formula & space group & system & theory & result \\
\hline
Be$_4$GaO$_4$N & Imm2 & - & r²SCAN & computed band gap 3.39 eV \\
YTaOsPtSb$_2$ & Pmn2$_1$ & (010) surface plane & r²SCAN & ionization energy 3.46 eV \\